Computed values

dielectric-dependent range-separated hybrid r2SCAN predicts that nitrogen interstitial embedded in the layer of an unsupported 2H-MoS2 monolayer has a stable defect charge q (EF = midgap) of 0.00 e, a q_max (stable charge states) of 1 e and a q_min (stable charge states) of -1 e.
HSE06 predicts that Re on W's site beside a vacancy of Se in free-standing monolayer 2H-WSe2 has a stable defect charge q (EF = midgap) of 0.00 e, a q_max (stable charge states) of 1 e and a q_min (stable charge states) of -1 e.
rev-vdW-DF2 gives single Bi adatom on a freestanding 1T-PtSe2 monolayer a stable defect charge q (EF = midgap) of 0.00 e.
r2SCAN+rVV10 gives Cu_Se in free-standing monolayer 2H-MoSe2 a stable defect charge q (EF = midgap) of 0.00 e.